First-principles data

1. orthorhombic Ni2HfGe in Cmcm, #63: r2SCAN meta-GGA bulk modulus 180 GPa
2. tetragonal SrPt2Zn4 in P42/mnm, #136: r2SCAN meta-GGA bulk modulus 99 GPa